DFT results

Q: What does r²SCAN ΔSCF give for the Li-C pair (Li_i–C_O) in monoclinic HfO2 (charge -1, on the O site with 4 Hf at 2.14 to 2.25 Å, atom: Hf with 6 O at 2.11 to 2.31 Å, 1 C at 2.13 Å and 1 Li at 2.40 Å, 2.1 Å from the defect) (remark: such values missed their lab check, which had only other elements; the frozen core may make Hf's shifts 10 to 20% too large)?
A: The Hf 4f binding energy shift with respect to the pristine bulk is -1.24 eV, the initial-state contribution to the Hf 4f core-level shift relative to the perfect crystal is -0.88 eV and the final-state term of the Hf 4f CLS (referenced to the defect-free bulk) is -0.36 eV.